Q: What does DFT-PBE give for a neutral P vacancy (site 4 of 5) in monoclinic AlGa2In2P5 (Cm) (30-site supercell) (remark: doubtful: the moment doesn't fit the electron count, so bands are partly filled on this k-mesh)?
A: The total spin magnetic moment of the cell is 0.625 μB and the largest local magnetic moment (spin contribution) is 0.126 μB.

Q: What does PBE+U+D3 give for a Cu substitutional on Zn (site 1 of 2) in trigonal MgO3Zn2 (P3m1) (1 of 8 replaced)?
A: The total spin magnetic moment of the cell is 1 μB and the largest local magnetic moment (spin contribution) is 0.561 μB.

Q: What does DFT (LDA) give for a Sb substitutional on Te in hexagonal ordered GaTe0.5Se0.5 (P-6m2) (1 of 8 replaced) (remark: doubtful)?
A: The total spin magnetic moment of the cell is 0.000 μB and the largest local magnetic moment (spin contribution) is 0.000 μB.

Task: estimate the DFT (LDA) result for a neutral Na vacancy in monoclinic KNaO3Ti (C2/c) (36-site supercell).
Answer: total spin magnetic moment of the cell 1 μB and largest local magnetic moment (spin contribution) 0.151 μB

Task: estimate the DFT-PBE result for an As substitutional on S in a sheet of germanium(II) sulfide (1 of 16 replaced) (remark: doubtful).
Answer: total spin magnetic moment of the cell 0.500 μB and largest local magnetic moment (spin contribution) 0.049 μB

Task: estimate the HSE06@PBE result for a neutral Ga vacancy (site 6 of 6) in a sheet of Ga3SeTe2 (36-site supercell) (remark: doubtful).
Answer: total spin magnetic moment of the cell 1 μB and largest local magnetic moment (spin contribution) 0.176 μB

Task: estimate the DFT-PBEsol result for a neutral Zn vacancy in cubic ordered Mg0.75Zn0.25O (Pm-3m) (32-site supercell) (remark: doubtful: the moment doesn't fit the electron count, so bands are partly filled on this k-mesh).
Answer: total spin magnetic moment of the cell 1.706 μB and largest local magnetic moment (spin contribution) 0.124 μB

Task: estimate the PBE+D3(BJ) result for a Si substitutional on Bi in a sheet of bismuth tellurium iodide (in-plane strain εxx = εyy = +0.75%, 25% Si).
Answer: total spin magnetic moment of the cell 1 μB and largest local magnetic moment (spin contribution) 0.405 μB

Q: What does DFT-PBEsol give for a N substitutional on O (site 3 of 6) in rhombohedral GaInMg3O6 (R3m) (1 of 18 replaced)?
A: The total spin magnetic moment of the cell is 1 μB and the largest local magnetic moment (spin contribution) is 0.488 μB.

Task: estimate the rev-vdW-DF2 result for P substituting for Se in WMoSe2Te2 (P-6m2) (12.5% P) (remark: doubtful: the moment doesn't fit the electron count, so bands are partly filled on this k-mesh).
Answer: total spin magnetic moment of the cell 0.519 μB and largest local magnetic moment (spin contribution) 0.063 μB

Task: estimate the HSE06+D3(BJ) result for a neutral Bi vacancy in hexagonal BiHg2K2Sb (P-6m2) (24-site supercell) (remark: doubtful).
Answer: total spin magnetic moment of the cell 0.500 μB and largest local magnetic moment (spin contribution) 0.061 μB

Task: estimate the PBE+D3 result for Se substituting for Cl in Na3OCl (Pm-3m) (1 in 8).
Answer: total spin magnetic moment of the cell 1 μB and largest local magnetic moment (spin contribution) 0.226 μB

Task: estimate the DFT-r2SCAN result for a F substitutional on O (site 2 of 2) in monoclinic LiNa2O6Rh3 (C2/m) (1 of 18 replaced).
Answer: total spin magnetic moment of the cell 1 μB and largest local magnetic moment (spin contribution) 0.479 μB

Q: What does rev-vdW-DF2 give for Se substituting for Cl (next to 2 Zn) in MgZnCl4 (P-4m2) (3.12% Se)?
A: The total spin magnetic moment of the cell is 1.002 μB and the largest local magnetic moment (spin contribution) is 0.510 μB.

Task: estimate the vdW-DF-C09 result for a W substitutional on Sc in rhombohedral Al2InO6Sc (R3) (1 of 4 replaced).
Answer: total spin magnetic moment of the cell 2.926 μB and largest local magnetic moment (spin contribution) 2.152 μB

Task: estimate the PBEsol+D3 result for a Pb substitutional on Ga in tetragonal Al2GaInN4 (P-42m) (1 of 4 replaced).
Answer: total spin magnetic moment of the cell 0.926 μB and largest local magnetic moment (spin contribution) 0.229 μB